AlN (P63mc) with Sn on 1.39% of the Al sites (6.7×10²⁰ cm⁻³), periodic array of neutral dopants, at the undoped r2SCAN lattice, no spin-orbit coupling by LAK on r²SCAN geometries (remark: not checked against measurements) => calculated mean energy of the majority-spin impurity band in the gap (above the valence band edge) 3.83 eV, calculated bottom of the majority-spin impurity band in the gap (above the valence band edge) 3.75 eV, calculated top of the majority-spin impurity band in the gap (above the valence band edge) 3.85 eV, filling of the majority-spin impurity band in the gap 100 %, share on Sn of the majority-spin impurity band in the gap 32 %, share on Sn's neighbors of the majority-spin impurity band in the gap 53 %
heavily doped Si (Fd-3m) with Zn substituting for 0.781% of the host atoms (3.9×10²⁰ cm⁻³), neutral dopants in a periodic supercell, undoped r2SCAN lattice parameters, without SOC by LAK on r²SCAN geometries (remark: not checked against measurements; its carriers are neither clearly free nor bound; the valence band edge is ill-defined) => calculated mean energy of the majority-spin impurity band in the gap (above the valence band edge) 0.09 eV, calculated bottom of the majority-spin impurity band in the gap (above the valence band edge) 0.00 eV, calculated top of the majority-spin impurity band in the gap (above the valence band edge) 0.22 eV, filling of the majority-spin impurity band in the gap 62 %, share on Zn of the majority-spin impurity band in the gap 12 %, share on Zn's neighbors of the majority-spin impurity band in the gap 22 %